Calculated properties

Pb2HgSnTe4 (R3m, No. 160) | DFT-PBEsol | formation energy -0.3 eV atom⁻¹
CuIn5 (P4/mmm, No. 123) | DFT-r2SCAN | formation energy 0.0 eV atom⁻¹
MgScSe2 (R-3m) | SCAN | formation energy -1.5 eV atom⁻¹
LiMgP (P6_3mc, No. 186) | PET-OMat-S (machine-learned potential) | formation energy -0.7 eV atom⁻¹